DFT results

| Crystal | Symmetry | System | Functional | Remark | Result |
|---|---|---|---|---|---|
| orthorhombic ZnGaNO | Pca2_1 | germanium atom occupying a gallium lattice site (GeGa), 1 out of 8 | optB88-vdW | doubtful: it includes the strain energy of another functional's geometry | substitution energy 1.41 eV |
| cubic LiScRhSb | F-43m | ruthenium atom occupying a rhodium lattice site (RuRh), 1 out of 8 | vdW-DF-cx | doubtful: it includes the strain energy of another functional's geometry | substitution energy 1.11 eV |
| MnAl6Si2 | P-62m | - | DFT (PBEsol) | - | volume 15.1 Å³ per atom |
| BaAgCuSb2 | - | (100) film, slab thickness of about 7 Å, indexed in the ordered cell, Cu atoms nearest the surface replaced with Li | HSE06 hybrid DFT | - | density of states within about 0.2 eV of the Fermi level 0.337 states/eV per atom |
| orthorhombic Nb3MoCN2(1 0 0) slab | Immm | 10.9 Å thick layer | r2SCAN meta-GGA | - | surface energy 1.70 J/m² |
| HfZrGa6 | P4/mmm | neutral Ga vacancy (next to 8 Ga, 2 Hf and 2 Zr), 32-atom cell | r2SCAN meta-GGA | - | density of states within about 0.4 eV of the Fermi level 0.346 states/eV per atom |
| NpCu2Ge2 | I4/mmm | (100) surface, 4.0 Å film | HSE06 hybrid DFT | - | net magnetic moment 0.81 μB per atom |
| Ag2Cu5 | I4/mmm | (101) surface, 8.2 Å film | DFT-LDA | doubtful: it includes the strain energy of another functional's geometry | surface energy 1.74 J/m² |
| MoZn6 | Fm-3m | - | optB88-vdW | - | density of states within about 0.4 eV of the Fermi level 0.663 states/eV per atom |
| monoclinic Mg3MoN4(1 1 0) slab | C2/m | 11.2 Å thick layer | HSE06 hybrid DFT | - | computed smallest direct gap 2.690 eV |
| Cu3AsSe4 | I-42m | Sb substituting for Se, 1 in 16 | r2SCAN meta-GGA | - | density of states within about 0.4 eV of the Fermi level 0.363 states/eV per atom |
| tetragonal cadmium gallate (CdGa2O4) | P-42m | zinc atom occupying a gallium lattice site (ZnGa), 1 out of 8 | HSE06 hybrid DFT | doubtful: it includes the strain energy of another functional's geometry | substitution energy 3.91 eV |
| hexagonal BaCaS2 | P6_3/mmc | yttrium atom occupying a calcium lattice site (YCa), 1 out of 8 | r2SCAN+SOC | - | substitution energy 0.24 eV |
| tetragonal BaRu2BP | I4mm | neutral boron-site vacancy (VB), 25 atoms per supercell | r2SCAN meta-GGA | - | mean outward shift of the defect site's first shell of neighbours 0.044 Å; largest shift of a host atom 0.050 Å |
| La2CuO4 | Cmce | Mn substituting for Cu, 1 in 4 | DFT (PBEsol) | - | density of states within about 0.4 eV of the Fermi level 0.125 states/eV per atom; spin polarisation near the Fermi level 36.28 %; net spin moment of the cell 4.007 μB; largest spin moment on one atom 3.181 μB |
| TaMo | - | (001) film, slab thickness ca. 11 Å, Miller indices {110} referred to the underlying cubic lattice | WC | - | computed band gap 0.00 eV |
| trigonal MgZn3S2Se2 | P3m1 | silver atom occupying a zinc lattice site (AgZn) (site 4 of 6), 1 out of 18 | optPBE-vdW | doubtful: it includes the strain energy of another functional's geometry | substitution energy 2.09 eV |
| tetragonal RuSn2 | I4/mcm | iron atom occupying a tin lattice site (FeSn), 1 out of 16 | r2SCAN meta-GGA | - | density of states within about 0.4 eV of the Fermi level 0.604 states/eV per atom; spin polarisation near the Fermi level -1.12 %; net spin moment of the cell 3.636 μB; largest spin moment on one atom 3.375 μB |
| cubic potassium tantalate | - | rhodium atom occupying a tantalum lattice site (RhTa), 1 out of 8 | LAK | - | net spin moment of the cell 2 μB; largest spin moment on one atom 0.937 μB |
| rhombohedral Ca2MgZn3 | R-3m | gallium atom occupying a zinc lattice site (GaZn), 1 out of 12 | HSE12s | - | density of states within about 0.4 eV of the Fermi level 0.491 states/eV per atom |
| Sc5SbSe5 | - | (100) film, ~12 Å thick, indexed on the ordered crystal's axes | HSE06 hybrid DFT | - | computed band gap 0.00 eV |
| orthorhombic CsHg2InSe4(1 0 0) slab | I222 | 13.7 Å thick layer | SOGGA | doubtful: it includes the strain energy of another functional's geometry | surface energy 0.29 J/m² |
| rhombohedral Nb2Ni3Si | R-3m | neutral silicon on the nickel site (SiNi), supercell size: 24 atoms, reference: pure elements | AM05 | doubtful: it includes the strain energy of another functional's geometry | formation energy -1.45 eV |
| wurtsalt ZnZrN2(11-20) slab | - | 8.2 Å thick layer | r2SCAN+rVV10 | - | surface energy 1.87 J/m² |